DFT results

CsAgHfF6 [P312], +2.25% shear strain between [1-100] and [11-20]
functional: PBEsol
computed smallest direct gap: 3.316 eV

Ba2Sr2Ti2Te7Se [P1], at 4 GPa
functional: optB88-vdW
computed smallest direct gap: 0.744 eV

MgCdTe2 [No. 115], +2.4% biaxial strain in the (001) plane
functional: SG4
computed smallest direct gap: 1.340 eV

Be4SeTe3 [No. 115], at 4 GPa
functional: M06
computed smallest direct gap: 3.390 eV